crystal & case & method & remark & result \\
\hline
wurtzite AlN with 4.17% Li and 8.33% Si on the cation sublattice & no applied stress, one SQS realization with cell contents Al$_{42}$Si$_{4}$Li$_{2}$N$_{48}$, uniformly poled (one domain) & r²SCAN & the same calculation in r2SCAN+rVV10 missed its lab check & piezoelectric strain constant d$_{33}$ 4.9 pm/V; piezoelectric strain constant d$_{31}$ -2.0 pm/V; piezoelectric strain constant d$_{15}$ -2.4 pm/V; piezoelectric strain coefficient d33,f of a laterally clamped film, along c 3.85 pm/V \\
wurtzite AlN with 16.7% Mg and 16.7% Si on the cation sublattice & no applied stress, one SQS realization with cell contents Al$_{32}$Mg$_{8}$Si$_{8}$N$_{48}$, uniformly poled (one domain) & DFT-LDA & the same calculation in r2SCAN+rVV10 missed its lab check & piezoelectric strain constant d$_{33}$ 6.5 pm/V; piezoelectric strain constant d$_{31}$ -2.7 pm/V; piezoelectric strain constant d$_{15}$ -3.3 pm/V; piezoelectric strain coefficient d33,f of a laterally clamped film, along c 4.71 pm/V \\
wurtzite AlN with 2.08% Si on the cation sublattice and 2.08% C on the anion sublattice & no applied stress, one SQS realization with cell contents Al$_{47}$SiCN$_{47}$, uniformly poled (one domain) & DFT-LDA & the same calculation in r2SCAN+rVV10 missed its lab check & piezoelectric strain constant d$_{33}$ 5.9 pm/V; piezoelectric strain constant d$_{31}$ -2.4 pm/V; piezoelectric strain constant d$_{15}$ -3.1 pm/V; piezoelectric strain coefficient d33,f of a laterally clamped film, along c 4.44 pm/V \\
wurtzite AlN with 8.33% Ga on the cation sublattice & no applied stress, one SQS realization with cell contents Al$_{44}$Ga$_{4}$N$_{48}$, uniformly poled (one domain) & r²SCAN+rVV10 & this method missed its lab check & piezoelectric strain constant d$_{33}$ 4.7 pm/V; piezoelectric strain constant d$_{31}$ -2.0 pm/V; piezoelectric strain constant d$_{15}$ -2.7 pm/V; piezoelectric strain coefficient d33,f of a laterally clamped film, along c 3.64 pm/V \\
polar o-HfO$_{2}$ with 18.8% of the cations replaced by Sm and 4.69% of the O sites left vacant as compensation & at zero stress, single quasirandom Hf$_{26}$Sm$_{6}$O$_{61}$ supercell without domain walls, tensor axes: 1 long axis, 3 along P (P = 0 in fluorite) & r²SCAN+rVV10 & not checked against measurements; the polar phase is strongly distorted & piezoelectric strain constant d$_{33}$ -1.7 pm/V; piezoelectric strain constant d$_{31}$ -0.6 pm/V; piezoelectric strain constant d$_{32}$ -0.8 pm/V; piezoelectric strain constant d$_{15}$ 2.5 pm/V; piezoelectric strain constant d$_{24}$ 7.1 pm/V; piezoelectric strain coefficient d33,f of a laterally clamped film, along c -1.91 pm/V \\
polar o-HfO$_{2}$ with 6.25% of the cations replaced by Nd and 1.56% of the O sites left vacant as compensation & at zero stress, single quasirandom Hf$_{30}$Nd$_{2}$O$_{63}$ supercell without domain walls, tensor axes: 1 long axis, 3 along P (P = 0 in fluorite) & r²SCAN & not checked against measurements & piezoelectric strain constant d$_{33}$ -1.9 pm/V; piezoelectric strain constant d$_{31}$ -3.8 pm/V; piezoelectric strain constant d$_{32}$ -2.0 pm/V; piezoelectric strain constant d$_{15}$ -4.2 pm/V; piezoelectric strain constant d$_{24}$ 6.4 pm/V; piezoelectric strain coefficient d33,f of a laterally clamped film, along c -3.64 pm/V \\
wurtzite Ga$_{0.75}$Sc$_{0.25}$N doped with O (12.5% of anion sites), charge-compensated by cation vacancies (4.17% of cation sites) & no applied stress, one SQS realization with cell contents Ga$_{34}$Sc$_{12}$N$_{42}$O$_{6}$, uniformly poled (one domain) & r²SCAN+rVV10 & this method missed its lab check & piezoelectric strain constant d$_{33}$ 9.4 pm/V; piezoelectric strain constant d$_{31}$ -3.5 pm/V; piezoelectric strain constant d$_{15}$ -3.2 pm/V; piezoelectric strain coefficient d33,f of a laterally clamped film, along c 6.32 pm/V \\
wurtzite Al$_{0.67}$Sc$_{0.33}$N with 8.33% Zn and 8.33% Ti on the cation sublattice & no applied stress, one SQS realization with cell contents Al$_{24}$Sc$_{16}$Ti$_{4}$Zn$_{4}$N$_{48}$, uniformly poled (one domain) & r²SCAN & the same calculation in r2SCAN+rVV10 missed its lab check; uncertain, as one strain is very soft; functionals disagree widely & piezoelectric strain constant d$_{33}$ 34.7 pm/V \\
wurtzite Al0.75Sc0.25N with Ca on 4.17% of the cation sites and Si on 4.17% of the cation sites & stress-free, one quasi-random Al32Sc12Si2Ca2N48 cell, single domain & HSE & the same calculation in r2SCAN+rVV10 missed its lab check & piezoelectric strain constant d$_{33}$ 14.7 pm/V; piezoelectric strain constant d$_{31}$ -5.5 pm/V; piezoelectric strain constant d$_{15}$ -3.0 pm/V; piezoelectric strain coefficient d33,f of a laterally clamped film, along c 8.97 pm/V \\
polar o-ZrO$_{2}$ with 9.38% of the cations replaced by Mn and 4.69% of the O sites left vacant as compensation & at zero stress, single quasirandom Zr$_{29}$Mn$_{3}$O$_{61}$ supercell without domain walls, tensor axes: 1 long axis, 3 along P (P = 0 in fluorite) & HSE & not checked against measurements; a more distorted form of the stress-free polar phase is lower & piezoelectric strain constant d$_{33}$ -0.4 pm/V; piezoelectric strain constant d$_{31}$ -0.7 pm/V; piezoelectric strain constant d$_{32}$ -2.2 pm/V; piezoelectric strain constant d$_{15}$ 2.0 pm/V; piezoelectric strain constant d$_{24}$ 11.8 pm/V; piezoelectric strain coefficient d33,f of a laterally clamped film, along c -1.28 pm/V \\
wurtzite GaN with Li on 8.33% of the cation sites and Nb on 8.33% of the cation sites & stress-free, one quasi-random Ga40Li4Nb4N48 cell, single domain & r²SCAN & the same calculation in r2SCAN+rVV10 missed its lab check & piezoelectric strain constant d$_{33}$ 3.6 pm/V; piezoelectric strain constant d$_{31}$ -1.7 pm/V; piezoelectric strain constant d$_{15}$ -2.4 pm/V; piezoelectric strain coefficient d33,f of a laterally clamped film, along c 2.56 pm/V \\
lanthanum- and titanium-doped Pca2_1 ZrO$_{2}$ with the two dopants on 6.25% and 3.12% of the cation sites respectively and 1.56% of the O sites vacant for charge compensation & at zero stress, single quasirandom Zr$_{29}$La$_{2}$TiO$_{63}$ supercell without domain walls, tensor axes: 1 long axis, 3 along P (P = 0 in fluorite) & r²SCAN+rVV10 & not checked against measurements & piezoelectric strain constant d$_{33}$ -3.2 pm/V; piezoelectric strain constant d$_{31}$ -3.7 pm/V; piezoelectric strain constant d$_{32}$ -3.6 pm/V; piezoelectric strain constant d$_{15}$ -4.6 pm/V; piezoelectric strain constant d$_{24}$ 8.9 pm/V; piezoelectric strain coefficient d33,f of a laterally clamped film, along c -5.43 pm/V \\
ZrO$_{2}$ (polar orthorhombic, No. 29) doped with Sc and Mo on 6.25% and 3.12% of the cation sites respectively & at zero stress, single quasirandom Zr$_{29}$Sc$_{2}$MoO$_{64}$ supercell without domain walls, tensor axes: 1 long axis, 3 along P (P = 0 in fluorite) & r²SCAN+rVV10 & not checked against measurements & piezoelectric strain constant d$_{33}$ -2.9 pm/V; piezoelectric strain constant d$_{31}$ -4.8 pm/V; piezoelectric strain constant d$_{32}$ -3.4 pm/V; piezoelectric strain constant d$_{15}$ -4.0 pm/V; piezoelectric strain constant d$_{24}$ 8.7 pm/V; piezoelectric strain coefficient d33,f of a laterally clamped film, along c -5.23 pm/V \\
wurtzite ZnO with 41.7% Be on the cation sublattice & no applied stress, one SQS realization with cell contents Zn$_{28}$Be$_{20}$O$_{48}$, uniformly poled (one domain) & HSE & the same calculation in r2SCAN+rVV10 missed its lab check & piezoelectric strain constant d$_{33}$ 4.2 pm/V; piezoelectric strain constant d$_{31}$ -2.4 pm/V; piezoelectric strain constant d$_{15}$ -3.4 pm/V; piezoelectric strain coefficient d33,f of a laterally clamped film, along c 2.19 pm/V \\
polar o-HfO$_{2}$ co-doped with cation-site Sc (3.12%) and anion-site H (1.56%) & at zero stress, single quasirandom Hf$_{31}$ScO$_{63}$H supercell without domain walls, tensor axes: 1 long axis, 3 along P (P = 0 in fluorite) & r²SCAN+rVV10 & not checked against measurements & piezoelectric strain constant d$_{33}$ -1.9 pm/V; piezoelectric strain constant d$_{31}$ -2.4 pm/V; piezoelectric strain constant d$_{32}$ -1.9 pm/V; piezoelectric strain constant d$_{15}$ -2.4 pm/V; piezoelectric strain constant d$_{24}$ 6.2 pm/V; piezoelectric strain coefficient d33,f of a laterally clamped film, along c -3.26 pm/V \\
wurtzite ZnO with Ca on 4.17% of the cation sites & stress-free, one quasi-random Zn46Ca2O48 cell, single domain & r²SCAN+rVV10 & this method missed its lab check & piezoelectric strain constant d$_{33}$ 15.1 pm/V; piezoelectric strain constant d$_{31}$ -7.3 pm/V; piezoelectric strain constant d$_{15}$ -14.6 pm/V; piezoelectric strain coefficient d33,f of a laterally clamped film, along c 6.79 pm/V \\
wurtzite ZnO with 16.7% Na and 16.7% Al on the cation sublattice & no applied stress, one SQS realization with cell contents Zn$_{32}$Na$_{8}$Al$_{8}$O$_{48}$, uniformly poled (one domain) & HSE & the same calculation in r2SCAN+rVV10 missed its lab check & piezoelectric strain constant d$_{33}$ 10.9 pm/V; piezoelectric strain constant d$_{31}$ -5.0 pm/V; piezoelectric strain constant d$_{15}$ -9.0 pm/V; piezoelectric strain coefficient d33,f of a laterally clamped film, along c 5.88 pm/V \\
Pca2_1 Hf$_{0.5}$Zr$_{0.5}$O$_{2}$:Si with 6.25% Si on the cation sublattice and 3.12% uncompensated O vacancies on the O sublattice & at zero stress, single quasirandom Hf$_{15}$Zr$_{15}$Si$_{2}$O$_{62}$ supercell without domain walls, tensor axes: 1 long axis, 3 along P (P = 0 in fluorite) & DFT-LDA & not checked against measurements; uncertain, as one strain is very soft; functionals disagree widely & piezoelectric strain constant d$_{33}$ -3.0 pm/V \\
polar o-Hf$_{0.5}$Zr$_{0.5}$O$_{2}$ with 12.5% of the cations replaced by Sb and 3.12% of the O sites left vacant as compensation & at zero stress, single quasirandom Hf$_{14}$Zr$_{14}$Sb$_{4}$O$_{62}$ supercell without domain walls, tensor axes: 1 long axis, 3 along P (P = 0 in fluorite) & DFT-LDA & not checked against measurements; uncertain, as one strain is very soft; functionals disagree widely & piezoelectric strain constant d$_{33}$ -3.3 pm/V \\
wurtzite AlN with 41.7% Er on the cation sublattice & no applied stress, one SQS realization with cell contents Al$_{28}$Er$_{20}$N$_{48}$, uniformly poled (one domain) & r²SCAN & the same calculation in r2SCAN+rVV10 missed its lab check & piezoelectric strain constant d$_{33}$ 22.1 pm/V; piezoelectric strain constant d$_{31}$ -9.3 pm/V; piezoelectric strain constant d$_{15}$ -4.4 pm/V; piezoelectric strain coefficient d33,f of a laterally clamped film, along c 10.66 pm/V \\
wurtzite AlN with 8.33% Zn and 8.33% Ti on the cation sublattice & no applied stress, one SQS realization with cell contents Al$_{40}$Zn$_{4}$Ti$_{4}$N$_{48}$, uniformly poled (one domain) & HSE & the same calculation in r2SCAN+rVV10 missed its lab check & piezoelectric strain constant d$_{33}$ 7.3 pm/V; piezoelectric strain constant d$_{31}$ -2.8 pm/V; piezoelectric strain constant d$_{15}$ -2.3 pm/V; piezoelectric strain coefficient d33,f of a laterally clamped film, along c 5.34 pm/V \\
wurtzite GaN with Zn on 8.33% of the cation sites and Zr on 8.33% of the cation sites & stress-free, one quasi-random Ga40Zn4Zr4N48 cell, single domain & HSE & the same calculation in r2SCAN+rVV10 missed its lab check & piezoelectric strain constant d$_{33}$ 5.0 pm/V; piezoelectric strain constant d$_{31}$ -2.2 pm/V; piezoelectric strain constant d$_{15}$ -3.2 pm/V; piezoelectric strain coefficient d33,f of a laterally clamped film, along c 3.57 pm/V \\
wurtzite AlN with 25% Mg and 8.33% W on the cation sublattice & no applied stress, one SQS realization with cell contents Al$_{32}$Mg$_{12}$W$_{4}$N$_{48}$, uniformly poled (one domain) & r²SCAN & the same calculation in r2SCAN+rVV10 missed its lab check & piezoelectric strain constant d$_{33}$ 10.0 pm/V; piezoelectric strain constant d$_{31}$ -3.7 pm/V; piezoelectric strain constant d$_{15}$ -2.8 pm/V; piezoelectric strain coefficient d33,f of a laterally clamped film, along c 7.03 pm/V \\
wurtzite GaN with Lu on 50% of the cation sites & stress-free, one quasi-random Ga24Lu24N48 cell, single domain & r²SCAN & the same calculation in r2SCAN+rVV10 missed its lab check & piezoelectric strain constant d$_{33}$ 31.1 pm/V; piezoelectric strain constant d$_{31}$ -12.0 pm/V; piezoelectric strain constant d$_{15}$ -2.5 pm/V; piezoelectric strain coefficient d33,f of a laterally clamped film, along c 13.76 pm/V \\
wurtzite GaN with 4.17% Mg and 2.08% Nb on the cation sublattice & no applied stress, one SQS realization with cell contents Ga$_{45}$Mg$_{2}$NbN$_{48}$, uniformly poled (one domain) & HSE & the same calculation in r2SCAN+rVV10 missed its lab check & piezoelectric strain constant d$_{33}$ 3.0 pm/V; piezoelectric strain constant d$_{31}$ -1.5 pm/V; piezoelectric strain constant d$_{15}$ -3.0 pm/V; piezoelectric strain coefficient d33,f of a laterally clamped film, along c 2.22 pm/V \\
polar orthorhombic (Pca21) ZrO2 with Yb on 6.25% of the cation sites and compensating vacancies on 1.56% of the O sites & stress-free, one quasi-random Zr30Yb2O63 cell, single domain, axis 1 the long one and 3 along the polarization as counted from fluorite & DFT-LDA & not checked against measurements & piezoelectric strain constant d$_{33}$ -3.3 pm/V; piezoelectric strain constant d$_{31}$ 0.7 pm/V; piezoelectric strain constant d$_{32}$ -3.3 pm/V; piezoelectric strain constant d$_{15}$ -1.0 pm/V; piezoelectric strain constant d$_{24}$ 9.6 pm/V; piezoelectric strain coefficient d33,f of a laterally clamped film, along c -4.20 pm/V \\
wurtzite GaN with 12.5% Li and 25% Ti on the cation sublattice & no applied stress, one SQS realization with cell contents Ga$_{30}$Ti$_{12}$Li$_{6}$N$_{48}$, uniformly poled (one domain) & GGA-PBEsol & the same calculation in r2SCAN+rVV10 missed its lab check; functionals disagree widely & piezoelectric strain constant d$_{33}$ 9.3 pm/V; piezoelectric strain coefficient d33,f of a laterally clamped film, along c 6.09 pm/V \\
wurtzite AlN with 8.33% Ca and 4.17% Ta on the cation sublattice & no applied stress, one SQS realization with cell contents Al$_{42}$Ca$_{4}$Ta$_{2}$N$_{48}$, uniformly poled (one domain) & r²SCAN & the same calculation in r2SCAN+rVV10 missed its lab check & piezoelectric strain constant d$_{33}$ 7.7 pm/V; piezoelectric strain constant d$_{31}$ -3.1 pm/V; piezoelectric strain constant d$_{15}$ -3.0 pm/V; piezoelectric strain coefficient d33,f of a laterally clamped film, along c 5.39 pm/V \\
HfO$_{2}$ (polar orthorhombic, No. 29) doped with Y and Ta on 6.25% and 6.25% of the cation sites respectively & at zero stress, single quasirandom Hf$_{28}$Y$_{2}$Ta$_{2}$O$_{64}$ supercell without domain walls, tensor axes: 1 long axis, 3 along P (P = 0 in fluorite) & r²SCAN & not checked against measurements & piezoelectric strain constant d$_{33}$ -1.7 pm/V; piezoelectric strain constant d$_{31}$ -4.1 pm/V; piezoelectric strain constant d$_{32}$ -1.7 pm/V; piezoelectric strain constant d$_{15}$ -3.3 pm/V; piezoelectric strain constant d$_{24}$ 7.0 pm/V; piezoelectric strain coefficient d33,f of a laterally clamped film, along c -3.32 pm/V \\
wurtzite ZnO with 4.17% Cd on the cation sublattice & no applied stress, one SQS realization with cell contents Zn$_{46}$Cd$_{2}$O$_{48}$, uniformly poled (one domain) & DFT-LDA & the same calculation in r2SCAN+rVV10 missed its lab check & piezoelectric strain constant d$_{33}$ 12.4 pm/V; piezoelectric strain constant d$_{31}$ -6.3 pm/V; piezoelectric strain constant d$_{15}$ -14.8 pm/V; piezoelectric strain coefficient d33,f of a laterally clamped film, along c 5.74 pm/V \\
polar orthorhombic (Pca21) ZrO2 with Te on 3.12% of the cation sites & stress-free, one quasi-random Zr31TeO64 cell, single domain, axis 1 the long one and 3 along the polarization as counted from fluorite & DFT-LDA & not checked against measurements & piezoelectric strain constant d$_{33}$ -3.0 pm/V; piezoelectric strain constant d$_{31}$ -1.0 pm/V; piezoelectric strain constant d$_{32}$ -2.7 pm/V; piezoelectric strain constant d$_{15}$ -2.2 pm/V; piezoelectric strain constant d$_{24}$ 8.5 pm/V; piezoelectric strain coefficient d33,f of a laterally clamped film, along c -4.33 pm/V \\
Hf$_{0.5}$Zr$_{0.5}$O$_{2}$ (polar orthorhombic, No. 29) doped with Ga and V on 9.38% and 9.38% of the cation sites respectively & at zero stress, single quasirandom Hf$_{13}$Zr$_{13}$Ga$_{3}$V$_{3}$O$_{64}$ supercell without domain walls, tensor axes: 1 long axis, 3 along P (P = 0 in fluorite) & r²SCAN+rVV10 & not checked against measurements & piezoelectric strain constant d$_{33}$ -0.6 pm/V; piezoelectric strain constant d$_{31}$ -13.7 pm/V; piezoelectric strain constant d$_{32}$ -1.6 pm/V; piezoelectric strain constant d$_{15}$ -14.7 pm/V; piezoelectric strain constant d$_{24}$ 8.4 pm/V; piezoelectric strain coefficient d33,f of a laterally clamped film, along c -3.94 pm/V \\